Q: What does GGA-PBE give for a two-dimensional crystal of HgSiCSe (biaxially strained in plane by +1.5%)?
A: The calculated band gap is 0.00 eV.

Task: estimate the HSE06@PBE result for SnSiO4 (P21).
Answer: calculated band gap 4.28 eV